Crystal	Symmetry	System	Theory	Remark	Result
HfP₂Se₇	#5	-	r²SCAN+rVV10	-	calculated least direct gap 1.20 eV
Ag₄ZnS₃	#29	-	r²SCAN	-	formation energy -0.33 eV/atom
AcCoNi₂	#166	-	r²SCAN	-	volume 18.7 Å³/atom
ReSi18N30H11	P1	-	HSE	-	calculated least direct gap 2.00 eV
FeNbTe₂	#53	-	GGA-PBEsol	the magnetic order is undecided	largest atomic moment 1.68 μB; magnetisation 0.22 T; size of the spin polarisation at Fermi level 0.00 %; lead of parallel spins over the best other order 3 meV per magnetic atom
CoSi₂Bi	#71	-	r²SCAN+rVV10	-	density 6.96 g/cm³; energy above competing phases 650 meV/atom; cohesive energy 3.96 eV/atom; states at Fermi level 0.56 per eV per atom
SmMgAu4Al5	I-4m2	-	GGA-PBEsol	-	formation energy -0.58 eV/atom
Si₂CNF	#156	-	HSE	-	calculated band gap 3.60 eV
Co₃MnF₁₂	#15	-	HSE	-	volume 12.9 Å³/atom
RhO(CO₂)₂	#194	-	r²SCAN+rVV10	the magnetic order is undecided	largest atomic moment 1.05 μB; magnetisation 0.16 T; size of the spin polarisation at Fermi level 27 %; lead of parallel spins over the best other order 0.0 meV per magnetic atom
CoNi₂P	#86	-	r²SCAN+rVV10	the magnetic order is undecided	magnetic moment 0.00 μB/atom
Y₂Ge₃N₄	#28	-	PET-MAD, harmonic, on a structure that the potential relaxed and DFT didn't	-	lowest optical phonon at Γ (negative if imaginary) by a learned potential 42 cm⁻¹; highest phonon at Γ without the LO shift by a learned potential 739 cm⁻¹; lowest phonon among the waves that double the cell (negative if imaginary) by a learned potential 21 cm⁻¹; most imaginary phonon (negative, or 0 if there is none) by a learned potential 0 cm⁻¹; top of the phonon spectrum by a learned potential 739 cm⁻¹; mean phonon frequency by a learned potential 337 cm⁻¹
CuMgV₂O₆	#2	-	r²SCAN+U	-	volume 11.0 Å³/atom
Nb5Fe3	Cmmm	-	r²SCAN	-	bulk modulus 160 GPa
CoAlO3	R32	-	r²SCAN+U	-	volume 8.5 Å³/atom
YScO2	R-3m	(10-14) surface	r²SCAN	-	work function 3.47 eV
Rb₄Ba₆Ni₅Ir₅O₃₀(011̄2)	#166	-	r²SCAN	-	work function 3.94 eV
Li₄Zn₇CoMo₈Re₄O₄₈	#160	-	r²SCAN+U	-	calculated least direct gap 1.63 eV
Ni₄Pd(100)	#8	-	r²SCAN+rVV10	-	surface energy 2.54 J/m2
NiInC	#6	-	r²SCAN	-	formation energy -0.08 eV/atom
Fe₃MoO₆	#2	-	r²SCAN+U	-	largest atomic moment 3.89 μB; magnetisation 0.22 T; lead of parallel spins over the best other order -252 meV per magnetic atom
LaCd₂	#191	-	r²SCAN	the magnetic order is undecided	largest atomic moment 0.12 μB; magnetisation 0.00 T; size of the spin polarisation at Fermi level 0.00 %; lead of parallel spins over the best other order -3 meV per magnetic atom
Tl₁₀Sb₉Te₂₀	#87	-	r²SCAN+rVV10	-	density 7.37 g/cm³; energy above competing phases 43 meV/atom; cohesive energy 2.73 eV/atom; states at Fermi level 0.24 per eV per atom
MgZr₂SnO₆	#14	-	r²SCAN+rVV10	-	calculated band gap 1.23 eV
PdScAlTe₅	#129	-	r²SCAN+rVV10	-	formation energy -0.46 eV/atom
Mn₃TiN₃	#129	-	r²SCAN	-	density 5.87 g/cm³; energy above competing phases 2 meV/atom; cohesive energy 5.08 eV/atom; states at Fermi level 0.32 per eV per atom
VCr₃Ni₃	#8	-	r²SCAN	-	density 7.69 g/cm³; energy above competing phases 33 meV/atom; cohesive energy 4.25 eV/atom; states at Fermi level 0.54 per eV per atom
GeWO₄	#12	-	the learned potential PET-MAD, at its own relaxed structure and not DFT's	-	volume in a learned potential, at its own relaxed structure 10.18 Å³ per atom; formation energy in a learned potential, at its own relaxed structures -1.934 eV per atom; energy above rivals in a learned potential, at its own relaxed structures 82 meV per atom
CsAgFeCrV₂O₉	#11	-	r²SCAN	-	formation energy -2.14 eV/atom
Nb3VSe8	R3m	-	r²SCAN+rVV10	-	volume 22.1 Å³/atom
Mg5SiP2	C2/m	-	r²SCAN+rVV10	-	formation energy -0.54 eV/atom
Cu₂MgGeSe₄(101)	#82	-	r²SCAN+rVV10	-	surface energy 0.59 J/m2